Simulation summary

compound, symmetry, method, result
C₂₂H₃₂N₆O₆, P1̄, r2SCAN+rVV10, effective electron mass at 6° to the [11̄0] direction 7.3 m_0; effective electron mass at 17° to the [110] direction 22 m_0; electron effective mass at 18° from c* 43 m_0
La₂Zn₃Ga₄Sn intermetallic, P4̄m2, r²SCAN, mean Bader charge on lanthanum atoms 1.46 e; mean Bader charge on zinc atoms -0.27 e; mean Bader charge on gallium atoms -0.44 e; mean Bader charge on tin atoms -0.33 e
CuMn5O12, C2/m, r2SCAN+U+rVV10, valence band edge splitting ΔE_v between spin channels 0.05 eV; energy separation between the spin-up and spin-down conduction band minima 0.48 eV
ScNiCu₂ intermetallic, I4/mmm, r²SCAN, principal EFG component V_zz at the Sc site 0.30 ×10²¹ V/m²; EFG asymmetry parameter η at the Sc site 0.00; unsigned quadrupole coupling constant (QCC) of Sc 1.59 MHz; highest nuclear quadrupole resonance frequency of scandium 0.340 MHz; principal EFG component V_zz at the Ni site -7.79 ×10²¹ V/m²; EFG asymmetry parameter η at the Ni site 0.00